DFT results

r²SCAN predicts that TiMnCoSi (space group #216) (remark: without LO-TO splitting) has a top zone-centre optical mode of 345 cm^-1.
r²SCAN gives NdCuOTe (space group #129) (remark: 4f levels left out) a formation energy relative to the convex hull of 23 meV atom⁻¹, a ρ of 7.35 g/cm^3 and a formation energy with SOC of -1.977 eV per atom.
r²SCAN gives MgSbAsO6 (space group #163) an ε(0) of 10.0.
r²SCAN predicts that HgBeS2 (space group #33) has a formation energy per atom of -0.69 eV per atom.
HSE06 + SOC gives Zn(NH3)2Se4 (space group #4) an intrinsic charge-carrier density (n_i, 900 K) of 3.2e+15 cm⁻³.
r²SCAN and HSE06 predicts that Gd4Zr3O12 (space group #1) has a vibrational frequency with the highest IR intensity of 348 cm^-1, an integrated molar absorption coefficient of the strongest IR band of 2909 km/mol, a combined IR intensity of all vibrational modes of 19907 km/mol and a highest longitudinal-optic (LO) polar mode frequency of 708 cm^-1.
r²SCAN gives Na2TiO3 (space group #15) (600 K) a lattice thermal conductivity along the a axis of 4.7 W/m·K, a lattice thermal conductivity κ_l in the b direction of 2.9 W/m·K and a lattice part of the thermal conductivity along c of 5.5 W/m·K.
HSE06 gives Sb4O5Br2 (space group #14) an ε_∞ of 4.74, a refractive index of 2.18, an optical birefringence of 0.110, a below-gap reflectance of 0.137 and an electronic polarisability of 30.9 Å³ per formula unit.
r²SCAN predicts that CaWO4 (space group #13) has a formation energy per atom of -2.84 eV per atom. When CaWO4 (tetragonal, I41/a) is measured, the formation enthalpy is -1641 kJ/mol.
r²SCAN predicts that YAlO2S (space group P4mm) has a root-mean-square displacement of Y along one axis at 298 K of 0.063 Å, a root-mean-square displacement of Al along one axis at 298 K of 0.064 Å, a root-mean-square displacement of O along one axis at 298 K of 0.070 Å and a root-mean-square displacement of S along one axis at 298 K of 0.074 Å.
r²SCAN predicts that SmSF (space group #129) (600 K) has a cubic force at classical thermal amplitudes (% of harmonic) of 20, a 4ph percentage of the scattering rate of heat-carrying modes of 10 and a percentage contribution of tunneling to thermal conductivity of 9.
r²SCAN+rVV10 gives wurtzite MgTe (space group P63mc) a F_vib(50 K) of 28 meV atom⁻¹, a F_vib(100 K) of 23 meV atom⁻¹, a F_vib(200 K) of -1 meV atom⁻¹, a F_vib(298 K) of -35 meV atom⁻¹, a F_vib(600 K) of -183 meV atom⁻¹ and a F_vib(1000 K) of -439 meV atom⁻¹.
r²SCAN+rVV10 gives TiF4 (space group #62) a Ti–F nearest-neighbor distance of 1.73 Å.
r²SCAN gives Ca(AsF6)F (space group #2) a highest longitudinal-optic (LO) polar mode frequency of 784 cm^-1.
r²SCAN predicts that Tl3PO4 (space group #173) has an average vibrational frequency of the thallium atoms of 56 cm^-1, an average vibrational frequency of the phosphorus atoms of 606 cm^-1 and an average vibrational frequency of the oxygen atoms of 449 cm^-1.
r²SCAN+rVV10 gives Sr2ZnSbP (space group #36) a calculated band gap of the nonpolar reference structure of 0.89 eV.
r²SCAN predicts that La2NSeF (space group #12) (600 K) has a median heat-carrier speed in the most thermally conductive direction of 1.6 km s⁻¹ and a median relaxation time τ of the heat carriers in the direction of maximum thermal conductivity of 3.3 ps.
r²SCAN+rVV10 and r²SCAN predicts that Cs2CeCl6 (space group #164) has a centre wavenumber of the strongest Raman band of 291 cm^-1, an area % of the strongest Raman peak of 42, a scattering efficiency of the most intense Raman band of 580 ×10⁻⁹ per cm per sr, a spectrally integrated Raman efficiency (all bands) of 1400 ×10⁻⁹ per cm per sr and a mean optical dielectric constant of 3.14.
r²SCAN and r²SCAN+rVV10 gives Bi3SbTe6 (space group #166) a highest longitudinal-optic (LO) polar mode frequency of 150 cm^-1.
r²SCAN + SOC gives MgHg2CdS4 (space group #121) (remark: The undoped crystal's own electrons and holes change the coefficient by 10 μV/K or more up to 10¹⁸ per cm³ at 900 K, and the second set's often at heavier doping and lower temperature too. Those values hang on the gap, and on giving electrons and holes the same relaxation time. r2SCAN usually makes a gap too narrow. HSE06 gives these bands a gap of 1.74 eV) an intrinsic S_aa(600 K) of -686 uV/K, an intrinsic S_aa(900 K) of -430 uV/K, an undoped thermopower at 600 K with ∇T along c of -691 uV/K and an undoped thermopower at 900 K with ∇T along c of -438 uV/K.
r²SCAN predicts that Sc4Co7Ge6 (space group #229) (remark: without LO-TO splitting) has a top zone-centre optical mode of 307 cm^-1.
r²SCAN+U predicts that CoGa2TiO6 (space group #146) (remark: without LO-TO splitting) has a top zone-centre optical mode of 694 cm^-1.
r²SCAN+U and HSE06 predicts that BaCoTeO5 (space group C2/c) (remark: has imaginary modes) has a highest longitudinal-optic (LO) polar mode frequency of 772 cm^-1.
r²SCAN predicts that Zr2Ru3Sb2 (space group #160) has a centre wavenumber of the strongest Raman band of 122 cm^-1, an area % of the strongest Raman peak of 29, a scattering efficiency of the most intense Raman band of 10000 ×10⁻⁹ per cm per sr, a spectrally integrated Raman efficiency (all bands) of 34000 ×10⁻⁹ per cm per sr and a mean optical dielectric constant of 23.66.